Calculations on a neutral Hf-on-Al antisite in Hf2IrAl3 (No. 166) (24-atom cell, from the pure elements) with SCAN (remark: doubtful: it includes the strain energy of another functional's geometry) yield a formation energy E_f of 1.20 eV.